Computed values

formula & symmetry & case & method & result \\
\hline
Rh2NiAl3 & P4/mmm, No. 123 & - & r2SCAN & density of states within about 0.4 eV of the Fermi energy 0.357 states/eV per atom \\
Ru2PtNi & R3m, No. 160 & (11-20) facet, 6.7 Å thin film & SevenNet-0 (machine-learned potential) & surface energy σ 2.4 J/m² \\
PdNiF6 & R-3, No. 148 & platinum-on-nickel substitution, 1-in-4 replacement & PBEsol+SOC & total spin moment per cell 4.005 μ_B; largest single-site spin moment (m_max) 1.575 μ_B; maximum absolute site-resolved orbital moment m_orb 0.123 μ_B \\
K2NiO2 & I4/mmm, No. 139 & (1 1 0) facet, 5.5 Å thin film & r2SCAN & IP 4.3 eV \\